First-principles data

r2SCAN+rVV10 shifted to the HSE06 gap run on monoclinic ThAg2Ba2Se5 [C2/m] finished: refractive index at long wavelengths = 2.56, electronic permittivity = 6.56, refractive index at 589 nm = 2.79, birefringence at long wavelengths = 0.065, birefringence at 589 nm = 0.103, onset of direct absorption at 1 per μm = 1.99 eV
r2SCAN+rVV10 shifted to the HSE06 gap run on Rb5I4Br [Immm] finished: refractive index at long wavelengths = 1.68, electronic permittivity = 2.83, refractive index at 589 nm = 1.72, birefringence at long wavelengths = 0.002, birefringence at 589 nm = 0.002, Abbe number = 29